## trigonal GeBrI (space group P3m1, no. 156), two-dimensional crystal, 3 layers
rev-vdW-DF2 results
mean distance to the nearest neighbour: 2.899 Å
height between the outermost atoms: 16.62 Å
mean spacing of the layers: 6.618 Å

## TiTaSi4 (space group F222), (110) surface, 4.1 Å film
DFT-PBEsol results
mean distance to the nearest neighbour: 2.501 Å
distance between the film's outermost nuclei: 2.323 Å
shortest distance between two atoms: 2.461 Å

## monoclinic In3Ga2Sb5 (space group Cm, no. 8)
mBJ results
theoretical widest gap near the Fermi level: 0.380 eV
theoretical gap between filled and empty levels: 0.380 eV

## rhombohedral GaAlPSb (space group R3m, no. 160)
PET-MAD-S 1.6 (machine-learned potential) results
formation energy: -0.2 eV/atom

## HfSiO4 (space group Cmmm), (010) surface, 9.8 Å film
DFT-PBEsol results
surface energy: 1.5 J/m2

## orthorhombic GaAl4P5 (space group Imm2, no. 44), neutral aluminum vacancy (site 1 of 2), 30-atom cell, from the pure elements
PBEsol+D3 results
remark: doubtful: it includes the strain energy of another functional's geometry
formation energy: 5.1 eV

## Na2Ag3Cl5 (space group C2/m)
PET-OMAD-S (machine-learned potential) results
bulk modulus: 40 GPa

## tetragonal InAlSb2 (space group P-4m2, no. 115), lead incorporated on the aluminum sublattice, under +1% of biaxial strain in the (001) plane, 25% Pb
DFT-PBEsol results
lattice constant a: 4.526 Å
lattice constant c: 6.471 Å
mean distance from the doped site to its 4 nearest neighbours: 2.920 Å
change in volume per atom: 3.311 %

## FeCo2Pt (space group Pmmm)
EAM (force field) results
shear modulus (Hill average): 47.57 GPa
Young's modulus (Hill average): 131.1 GPa
Poisson's ratio (Hill average): 0.378
longitudinal speed of sound in a polycrystal: 4.325 km/s
transverse speed of sound in a polycrystal: 1.916 km/s
elastic Debye temperature: 282.6 K

## monoclinic PdNi2 (space group C2/c, no. 15), (001) slab, 8.4 Å film
vdW-DF results
density of states within about 0.2 eV of the Fermi level: 1.645 states/eV per atom
spin polarisation near the Fermi level: -82.02 %
largest spin moment on one atom: 0.776 μB

## monoclinic MgPb4SnS6 (space group P2/m, no. 10), (110) slab, 10.8 Å film
DFT-HSE06 results
theoretical smallest direct gap: 1.177 eV

## GaSb
DFT-PBE results
volume: 30 Å³/atom